Compound & Case & Theory & Remark & ¹⁷O quadrupolar coupling constant C_Q [MHz] \\
\hline
underdense amorphous InGaZnO4 of density 4.75 g/cm³ & O atom (bonded to 2 Ga and 1 Zn; to 1 In, 2 Ga and 1 Zn without the defect; 2.33 Å from the defect) at interstitial H (charge -1; as a hydroxyl; nearest metals Zn at 2.6 Å, Zn at 2.6 Å, In at 2.7 Å, Ga at 2.8 Å and Ga at 3.1 Å) & HSE06 on r2SCAN geometries & such values missed their lab check; a learned potential made the glass; metals trap two of the electrons, and in HSE06 such forms are almost never as stable as charge +1; the sign means little, as η is near 1 & -4.37 \\